At the rev-vdW-DF2 level, an ordered monolayer of the aminosilane C15H35NSi (O-H* + R-SiMe2(NMe2) → O-SiMe2R* + HNMe2, R = undecyl) on 4H-polytype SiC(0001) with every topmost Si atom bearing one OH (Γ = 3.05 molecules nm⁻², 1/cell) (remark: this kind of calculation missed its lab check; on the hexagonally stacked one of this polytype's two terraces; the reference surface relaxed to a lower form) shows a monolayer thickness (from the uncoated surface's top atom to the molecules', not counting H) of 11.2 Å.
At the rev-vdW-DF2 level, an ordered monolayer of the phosphonic acid C10H6F17O3P (R-PO(OH)2 → RPO3H* + H*, R = 1H,1H,2H,2H-perfluorodecyl, H* on a surface anion) on pristine α-Al2O3(1-102) (Γ = 2.74 molecules nm⁻², 2/cell) (remark: this kind of calculation missed its lab check; protons moved, so the layer isn't quite the equation's product) shows a monolayer thickness (from the uncoated surface's top atom to the molecules', not counting H) of 12.8 Å.
At the rev-vdW-DF2 level, an ordered monolayer of the phosphonic acid C8H19O3P (R-PO(OH)2 → RPO3* + H2, R = octyl) on uncoated RuAl(110) substrate (Γ = 3.19 molecules nm⁻², 2/cell) (remark: this kind of calculation missed its lab check; r2SCAN+rVV10's magnetism here may be an artefact; the molecules pull a cation off the surface, and may etch it) shows a monolayer thickness (from the uncoated surface's top atom to the molecules', not counting H) of 9.0 Å.
At the rev-vdW-DF2 level, an ordered monolayer of the carboxylic acid C7HF5O2 (R-COOH → RCOO* + H*, R = pentafluorophenyl, H* on a surface anion) on pristine (-111) facet of monoclinic-phase ZrO2 (Γ = 2.25 molecules nm⁻², 1/cell) (remark: this kind of calculation missed its lab check) shows a monolayer thickness (from the uncoated surface's top atom to the molecules', not counting H) of 5.1 Å.
At the rev-vdW-DF2 level, an ordered monolayer of the aminosilane C16H37NSi (O-H* + R-SiMe2(NMe2) → O-SiMe2R* + HNMe2, R = dodecyl) on hydroxylated rutile SnO2(110), with 4.7 terminal OH and 4.7 bridging OH per nm² (Γ = 3.11 molecules nm⁻², 2/cell) (remark: this kind of calculation missed its lab check; sensitive to the slab's thickness) shows a monolayer thickness (from the uncoated surface's top atom to the molecules', not counting H) of 11.3 Å.
According to rev-vdW-DF2, an ordered monolayer of the phosphonic acid C18H39O3P (R-PO(OH)2 → RPO3* + H2, R = octadecyl) on pristine (0001) facet of Ru (Γ = 3.97 molecules nm⁻², 1/cell) (remark: this kind of calculation missed its lab check) has a monolayer thickness (from the uncoated surface's top atom to the molecules', not counting H) of 19.0 Å.
According to rev-vdW-DF2, an ordered monolayer of the phosphonic acid C12H24F3O3P (R-PO(OH)2 → RPO3H* + ½ H2, R = 12,12,12-trifluorododecyl) on bare TiN(100) (4.48 molecules per nm², 2 per cell) (remark: this kind of calculation missed its lab check) has a monolayer thickness (from the uncoated surface's top atom to the molecules', not counting H) of 16.3 Å.
According to rev-vdW-DF2, an ordered monolayer of the sulfonic acid C4H10O3S (R-SO3H → RSO3* + H*, R = butyl, H* on a surface anion) on bare tetragonal SrTiO3(001), SrO-ended (Γ = 4.95 molecules nm⁻², 3/cell) (remark: this kind of calculation missed its lab check) has a monolayer thickness (from the uncoated surface's top atom to the molecules', not counting H) of 7.7 Å.
At the rev-vdW-DF2 level, an ordered monolayer of the thiol C11H24S (R-SH → RS* + H*, R = undecyl, H* on a surface anion) on uncoated AlN(10-10) substrate (Γ = 4.32 molecules nm⁻², 2/cell) (remark: this kind of calculation missed its lab check) shows a monolayer thickness (from the uncoated surface's top atom to the molecules', not counting H) of 12.6 Å.
At the rev-vdW-DF2 level, an ordered monolayer of the carboxylic acid C12H24O3 (R-COOH → RCOO* + H*, R = 11-hydroxyundecyl, H* on a surface anion) on uncoated GaN(10-10) substrate (Γ = 4.06 molecules nm⁻², 2/cell) (remark: this kind of calculation missed its lab check) shows a monolayer thickness (from the uncoated surface's top atom to the molecules', not counting H) of 13.4 Å.
At the rev-vdW-DF2 level, an ordered monolayer of the aminosilane C22H49NSi (O-H* + R-SiMe2(NMe2) → O-SiMe2R* + HNMe2, R = octadecyl) on hydroxylated monoclinic HfO2(001), with 7.6 bridging OH per nm² (2.53 molecules per nm², 2 per cell) (remark: this kind of calculation missed its lab check) shows a monolayer thickness (from the uncoated surface's top atom to the molecules', not counting H) of 13.6 Å.
At the rev-vdW-DF2 level, an ordered monolayer of the carboxylic acid C11H5F17O2 (R-COOH → RCOO* + ½ H2, R = 1H,1H,2H,2H-perfluorodecyl) on clean Ta-terminated θ-TaN(0001) (Γ = 3.84 molecules nm⁻², 2/cell) (remark: this kind of calculation missed its lab check; a carboxylate has bent over, and binds through its carbon too) shows a monolayer thickness (from the uncoated surface's top atom to the molecules', not counting H) of 14.9 Å.